Computed values

ωB97M-V//ωB97X-D3(BJ) run on the gas-phase ligand exchange Pt(CH3)2(cod) + TiCl4 → Pt(CH3)(cod)Cl + Ti(CH3)Cl3, cod: 1,5-cyclooctadiene (remark: not checked against measurements) finished: activation enthalpy at 298 K relative to the separated reactants on the singlet surface = 58.5 kJ mol⁻¹
CCSD(T)//ωB97X-D3(BJ) run on CuH(acac)(OH) formation from Cu(acac) and H2O via gas-phase oxidative addition, acac: acetylacetonate (remark: the same calculation in ωB97M-V missed its lab check on activation energies; its basis overbinds saddles with such heavy atoms, so the barrier is probably too low) finished: activation enthalpy at 298 K relative to the separated reactants on the singlet surface = 73.1 kJ mol⁻¹